Computed values

With SevenNet-0 (machine-learned potential), we obtain for tetragonal Mg₂SrSn₂S₅ [I4/mmm] a formation energy of -1.1 eV per atom.
Experimentally, NiSi (Pnma) has a formation enthalpy of -83.9 kJ/mol (298 K). Calculations on hexagonal nickel monosilicide [P6₃/mmc] (initially NiAs-type) with PBE (remark: doubtful: it includes the strain energy of another functional's geometry) yield a formation energy of -0.4 eV per atom.
With r²SCAN, we obtain for monoclinic Bi₄PO₄I [C2/m] (remark: doubtful: it includes the strain energy of another functional's geometry) a formation energy of -0.9 eV per atom.
Calculations on orthorhombic Ba₃HfTi₂O₉ [Pmm2] with SevenNet-l3i5 (machine-learned potential) yield a formation energy of -3.2 eV per atom.